{"formula": "Ca2W3O8 (calcium tungsten oxide)", "sg": "Cm", "xc": "r2SCAN+U", "volume [Å³/atom]": 12.6}
{"formula": "HfMnGe (hafnium manganese germanide)", "sg": "P4/nmm", "xc": "DFT (r2SCAN)", "log moment slope with log volume": 2.20, "hydrostatic bulk modulus [GPa]": 83.9}